Computed values

Compound  Case  Theory  Remark  Result
isolated system of one neutral beryllium atom and one neutral strontium atom  lowest electronic state found, relative to the separate atoms  scalar-relativistic CCSD(T)  not checked against measurements  interaction potential at an internuclear distance of 0.35 Å 962.6 eV; interaction potential at an internuclear distance of 0.4 Å 693.1 eV; interaction potential at an internuclear distance of 0.45 Å 507.4 eV; interaction potential at an internuclear distance of 0.5 Å 379.2 eV; interaction potential at an internuclear distance of 0.6 Å 226.0 eV; interaction potential at an internuclear distance of 0.7 Å 144.5 eV
isolated system of one neutral calcium atom and one neutral rubidium atom  lowest electronic state found, relative to the separate atoms  scalar-relativistic PBE0  not checked against measurements  interaction potential at an internuclear distance of 1.2 Å 69.77 eV; interaction potential at an internuclear distance of 1.3 Å 49.55 eV; interaction potential at an internuclear distance of 1.4 Å 35.73 eV; interaction potential at an internuclear distance of 1.5 Å 25.94 eV; interaction potential at an internuclear distance of 1.6 Å 18.98 eV; interaction potential at an internuclear distance of 1.8 Å 10.49 eV
isolated system of one neutral antimony atom and one neutral tungsten atom  lowest electronic state found, relative to the separate atoms  scalar-relativistic ωB97M-V  not checked against measurements; lacks spin-orbit coupling, which matters here  interaction potential at an internuclear distance of 1.1 Å 189.4 eV; interaction potential at an internuclear distance of 1.2 Å 124.6 eV; interaction potential at an internuclear distance of 1.3 Å 82.63 eV; interaction potential at an internuclear distance of 1.4 Å 54.83 eV; interaction potential at an internuclear distance of 1.5 Å 36.07 eV; interaction potential at an internuclear distance of 1.6 Å 23.00 eV
isolated system of one neutral iron atom and one neutral indium atom  lowest electronic state found, relative to the separate atoms  scalar-relativistic r²SCAN  not checked against measurements  interaction potential at an internuclear distance of 0.3 Å 8110.3 eV; interaction potential at an internuclear distance of 0.35 Å 5462.7 eV; interaction potential at an internuclear distance of 0.4 Å 3809.6 eV; interaction potential at an internuclear distance of 0.45 Å 2748.4 eV; interaction potential at an internuclear distance of 0.5 Å 2012.0 eV; interaction potential at an internuclear distance of 0.6 Å 1066.4 eV
isolated system of one neutral sodium atom and one neutral krypton atom  lowest electronic state found, relative to the separate atoms  scalar-relativistic CCSD(T)  not checked against measurements  interaction potential at an internuclear distance of 3 Å 0.143 eV; interaction potential at an internuclear distance of 3.25 Å 0.087 eV; interaction potential at an internuclear distance of 3.5 Å 0.052 eV
isolated system of one neutral sodium atom and one neutral iron atom  lowest electronic state found, relative to the separate atoms  scalar-relativistic PBE0  not checked against measurements  interaction potential at an internuclear distance of 1.6 Å 4.103 eV; interaction potential at an internuclear distance of 1.8 Å 1.768 eV; interaction potential at an internuclear distance of 2 Å 0.586 eV; interaction potential at an internuclear distance of 2.2 Å -0.025 eV; interaction potential at an internuclear distance of 2.4 Å -0.353 eV
isolated system of one neutral scandium atom and one neutral niobium atom  lowest electronic state found, relative to the separate atoms  scalar-relativistic PBE0  not checked against measurements  interaction potential at an internuclear distance of 2 Å -1.349 eV
isolated system of one neutral carbon atom and one neutral platinum atom  lowest electronic state found, relative to the separate atoms  scalar-relativistic Hartree-Fock  not checked against measurements; lacks spin-orbit coupling, which matters here  interaction potential at an internuclear distance of 0.8 Å 128.8 eV; interaction potential at an internuclear distance of 0.9 Å 72.30 eV; interaction potential at an internuclear distance of 1 Å 40.15 eV; interaction potential at an internuclear distance of 1.1 Å 21.53 eV; interaction potential at an internuclear distance of 1.2 Å 10.65 eV; interaction potential at an internuclear distance of 1.3 Å 4.366 eV
an isolated pair of neutral F and W atoms  lowest electronic state found, relative to the separate atoms  scalar-relativistic r²SCAN  not checked against measurements  interaction potential at an internuclear distance of 0.2 Å 10382.2 eV; interaction potential at an internuclear distance of 0.25 Å 6369.2 eV; interaction potential at an internuclear distance of 0.3 Å 4113.6 eV; interaction potential at an internuclear distance of 0.35 Å 2730.4 eV; interaction potential at an internuclear distance of 0.4 Å 1877.6 eV; interaction potential at an internuclear distance of 0.45 Å 1333.0 eV
isolated system of one neutral lutetium atom and one neutral platinum atom  lowest electronic state found, relative to the separate atoms  scalar-relativistic ωB97M-V  not checked against measurements  interaction potential at an internuclear distance of 1 Å 277.0 eV
isolated system of one neutral argon atom and one neutral rhenium atom  lowest electronic state found, relative to the separate atoms  scalar-relativistic CCSD(T)  not checked against measurements; lacks spin-orbit coupling, which matters here  interaction potential at an internuclear distance of 2.8 Å 0.418 eV; interaction potential at an internuclear distance of 3 Å 0.237 eV; interaction potential at an internuclear distance of 3.25 Å 0.104 eV; interaction potential at an internuclear distance of 3.5 Å 0.035 eV
isolated system of one neutral silver atom and one neutral tungsten atom  lowest electronic state found, relative to the separate atoms  scalar-relativistic Hartree-Fock  not checked against measurements; lacks spin-orbit coupling, which matters here  interaction potential at an internuclear distance of 1.1 Å 159.4 eV; interaction potential at an internuclear distance of 1.2 Å 102.9 eV; interaction potential at an internuclear distance of 1.3 Å 67.64 eV; interaction potential at an internuclear distance of 1.4 Å 45.25 eV; interaction potential at an internuclear distance of 1.5 Å 30.71 eV; interaction potential at an internuclear distance of 1.6 Å 20.90 eV
isolated system of one neutral neon atom and one neutral iridium atom  lowest electronic state found, relative to the separate atoms  scalar-relativistic PBE0  not checked against measurements; lacks spin-orbit coupling, which matters here  interaction potential at an internuclear distance of 1.5 Å 8.178 eV; interaction potential at an internuclear distance of 1.6 Å 5.234 eV; interaction potential at an internuclear distance of 1.8 Å 2.518 eV; interaction potential at an internuclear distance of 2 Å 1.262 eV; interaction potential at an internuclear distance of 2.2 Å 0.619 eV; interaction potential at an internuclear distance of 2.4 Å 0.301 eV
an isolated pair of neutral H and Xe atoms  lowest electronic state found, relative to the separate atoms  scalar-relativistic CCSD(T)  not checked against measurements  interaction potential at an internuclear distance of 0.25 Å 720.6 eV; interaction potential at an internuclear distance of 0.3 Å 486.3 eV; interaction potential at an internuclear distance of 0.35 Å 339.0 eV; interaction potential at an internuclear distance of 0.4 Å 244.4 eV; interaction potential at an internuclear distance of 0.45 Å 181.9 eV; interaction potential at an internuclear distance of 0.5 Å 139.1 eV
isolated system of one neutral beryllium atom and one neutral iridium atom  lowest electronic state found, relative to the separate atoms  scalar-relativistic CCSD(T)  not checked against measurements  interaction potential at an internuclear distance of 0.15 Å 8963.6 eV; interaction potential at an internuclear distance of 0.2 Å 4938.4 eV; interaction potential at an internuclear distance of 0.25 Å 3014.0 eV; interaction potential at an internuclear distance of 0.3 Å 1975.4 eV; interaction potential at an internuclear distance of 0.35 Å 1346.4 eV; interaction potential at an internuclear distance of 0.4 Å 939.4 eV
isolated system of one neutral calcium atom and one neutral gold atom  lowest electronic state found, relative to the separate atoms  scalar-relativistic ωB97M-V  not checked against measurements  interaction potential at an internuclear distance of 2.2 Å -0.935 eV